DFT results

Pd2AgGa(110) surface [#123], 6.2 Å thick layer; DFT-r2SCAN; workfunction 4.52 eV
Hf2NbC3(001) surface [#139], 13.6 Å thick layer; DFT-r2SCAN; workfunction 3.47 eV
Co2Pt [I41/amd], (001) surface, 11.0 Å film; DFT-r2SCAN; workfunction 4.89 eV
Zr2VTe6, neutral tellurium monovacancy (next to 1 V and 2 Zr) in a sheet, 27-atom host supercell; DFT-PBEsol; workfunction 4.79 eV
PdTe [R3m], (11-20) surface, 22.1 Å film; vdW-DF-cx; workfunction 4.76 eV
YNi2In(10-10) surface [#194], 7.5 Å thick layer; DFT-PBEsol; workfunction 3.64 eV
Fe2Sb3(10-11) surface [#167], 10.4 Å thick layer; DFT-r2SCAN (remark: doubtful); workfunction 4.58 eV
hexagonal uranium disilicide(11-20) surface, 4.0 Å thick layer; DFT-r2SCAN; workfunction 4.17 eV [measured: USi2 (phase not stated): work function 3 eV (thermionic emission)]
MgRu2Al3, (110)-cut slab, thickness: approx. 9 Å, indexing: ordered cell; DFT-PBEsol; workfunction 4.46 eV
Ag3ZnIn3(0001) surface [#194], 4.5 Å thick layer; DFT-r2SCAN; workfunction 3.93 eV
PdCu(10-10) surface [#166], 9.3 Å thick layer; DFT-r2SCAN; workfunction 4.81 eV
V2MoAu [P4/mmm], (110) surface, 4.4 Å film; HISS; workfunction 4.41 eV
Ti2WSi2, (101)-cut slab, thickness: approx. 11 Å, indexing: ordered cell; DFT-PBEsol; workfunction 4.03 eV
manganese disulfide [#166], atomically thin sheet, 4 layers thick; rVV10; workfunction 5.89 eV
SrZn2GeSi(100) surface [#107], 4.3 Å thick layer; DFT-HSE06; workfunction 3.30 eV
Ta4MoCr [P4/mmm], (110) surface, 8.9 Å film; HSE03; workfunction 4.76 eV
Ti2Mo2N3(100) surface [#139], 8.4 Å thick layer; vdW-DF3-opt1; workfunction 3.66 eV
VPt3Zn2(110) surface [#123], 7.8 Å thick layer; DFT-HSE06; workfunction 4.74 eV
MgAg8Sn2 [C2/m], (100) surface, 14.6 Å film; DFT-PBEsol; workfunction 4.33 eV
LaIr2GeSi(100) surface [#107], 16.5 Å thick layer; HISS; workfunction 4.32 eV
TiFe2Al5(100) surface [#139], 9.8 Å thick layer; DFT-HSE06; workfunction 4.37 eV
WMo2Si6(001) surface [#69], 6.8 Å thick layer; HSE12+SOC; workfunction 4.19 eV
Au3Ag2 [I4/mmm], (110) surface, 8.1 Å film; DFT-PBEsol; workfunction 4.83 eV
ScAuZnIn [F-43m], (110) surface, 4.7 Å film; optB88-vdW; workfunction 4.40 eV
U2PN2 [P-3m1], (11-20) surface, 5.6 Å film; DFT-PBEsol; workfunction 2.92 eV
AuAsTe, (010)-cut slab, thickness: approx. 8 Å, indexing: ordered cell; DFT (LDA); workfunction 4.56 eV
FeCo5Al6(010) surface [#65], 12.0 Å thick layer; DFT-r2SCAN; workfunction 4.85 eV
HfTaGe(001) surface [#129], 22.2 Å thick layer; DFT-HSE06; workfunction 2.76 eV
CrB-type titanium monoboride(100) surface, 6.5 Å thick layer; rMS-RPBEl; workfunction 3.63 eV
LaScPt2Zn [I-4m2], (100) surface, 6.1 Å film; MS-B86bl; workfunction 3.37 eV
Nb5Fe(100) surface [#65], 9.1 Å thick layer; DFT-r2SCAN (remark: doubtful); workfunction 4.47 eV
HfPdSb(010) surface [#62], 6.5 Å thick layer; DFT-PBEsol; workfunction 4.24 eV